First-principles data

| Crystal | Space group | Method | ΔE$_f$ [eV atom⁻¹] |
|---|---|---|---|
| Ag$_2$B | Pnnm, No. 58 | DFT (PBEsol) | 0.76 |
| MgScAlO$_4$ | R3m, No. 160 | DFT (r2SCAN) | -3.43 |